compound & theory & remark & ion-clamped dielectric constant & static dielectric constant ε$_0$ \\
\hline
Ta$_2$O$_5$-ZrO$_2$-SiO$_2$-BaO glass (molar ratio 44.9:39.1:8.7:7.2) & r2SCAN+rVV10 & a learned potential made the glass & 4.09 & 18.0 \\
SiO$_2$-Al$_2$O$_3$-B$_2$O$_3$-TiO$_2$ glass (molar ratio 67.1:15.5:8.7:8.7) & r2SCAN+rVV10 & a learned potential made the glass & 2.35 & 4.81 \\
Al$_2$O$_3$-SrO-ZrO$_2$ glass (22 mol% SrO and 8.5 mol% ZrO$_2$, balance Al$_2$O$_3$) & r2SCAN+rVV10 & a learned potential made the glass & 2.93 & 10.7 \\
amorphous Zr50La38Si12 oxide & r2SCAN+rVV10 & a learned potential made the glass & 4.20 & 21.9 \\
B$_{54}$N$_{46}$ glass (ρ = 2.716 g/cm³) & r2SCAN+rVV10 & a learned potential made the glass & 5.58 & 9.66 \\
amorphous Hf78Ba22 oxide & r2SCAN+rVV10 & a learned potential made the glass & 3.98 & 17.2 \\
Ge$_{41}$Se$_{29}$Si$_{25}$S$_5$ glass & r2SCAN+rVV10 & a learned potential made the glass & 12.3 & 17.8 \\
HfO$_2$-Ga$_2$O$_3$ glass (molar ratio 82.4:17.6) & r2SCAN+rVV10 & a learned potential made the glass & 4.13 & 17.9 \\